rhombohedral Cr<sub>7</sub>Ba<sub>2</sub>O<sub>14</sub> (R-3m, No. 166) by r²SCAN+U => field gradient Vzz (Ba) 0.02 ×10²¹ V/m²
RaBeH4 (Ama2) by DFT (r2SCAN) => field gradient Vzz (Ra) -25.5 ×10²¹ V/m², field gradient's asymmetry (Ra) 0.23, field gradient Vzz (Be) 0.114 ×10²¹ V/m², field gradient's asymmetry (Be) 0.09, quadrupole coupling size (Be) 0.146 MHz, highest NQR line (Be) 0.073 MHz